{"compound": "Cu2GeS2Te", "space_group": "Imm2", "system": "arsenic incorporated on the sulfur sublattice (As_S), substituted fraction x = 1/10", "method": "DFT-LDA", "remark": "doubtful: it includes the strain energy of another functional's geometry", "substitution energy E_sub [eV]": 1.57}
{"compound": "UAsTe", "space_group": "P4/nmm", "system": "(1 0 0) face, thickness t = 8.1 Å", "method": "DFT (PBEsol)", "E_surf [J m⁻²]": 1.01}